## single Ti atom on freestanding pristine monolayer 1T-ZrS2
r2SCAN+rVV10 results
remark: not checked against measurements; assumes that the spin changes freely
barrier to pass through the sheet from where it lands: 2.89 eV

## one W atom on free-standing graphene with a divacancy whose 4 rim atoms each carry one H
r2SCAN+rVV10 results
remark: not checked against measurements; a trap on the path costs more to leave; assumes that the spin changes freely
barrier to pass through the sheet from where it lands: 0.91 eV

## free-standing monolayer h-BN with a four-atom hole (one N and its three neighbours) whose 6 rim atoms each carry one H, plus one adsorbed Au atom
RPBE on r2SCAN+rVV10 geometries results
remark: not checked against measurements
barrier to pass through the sheet from where it lands: 1.29 eV

## one K atom on a free-standing 1H-MoS2 sheet with an isolated Mo vacancy
HSE06+rVV10 on r2SCAN+rVV10 geometries results
remark: not checked against measurements
barrier to pass through the sheet from where it lands: 2.41 eV

## single Co atom on freestanding pristine monolayer 1T-TiS2
rev-vdW-DF2 on r2SCAN+rVV10 geometries results
remark: not checked against measurements
barrier to pass through the sheet from where it lands: 1.71 eV

## one Sc atom on free-standing pristine monolayer 1T-ZrS2
RPBE on r2SCAN+rVV10 geometries results
remark: not checked against measurements; assumes that the spin changes freely
barrier to pass through the sheet from where it lands: 2.53 eV

## single cesium atom on free-standing graphene with a triple vacancy
RPBE on r2SCAN+rVV10 geometries results
remark: not checked against measurements
barrier to pass through the sheet from where it lands: 6.31 eV

## one Cr atom on free-standing monolayer 1H-MoS2 with Re in place of one Mo
r2SCAN+rVV10 results
remark: not checked against measurements; the top is a crossing of two electronic states; assumes that the spin changes freely
barrier to pass through the sheet from where it lands: 1.88 eV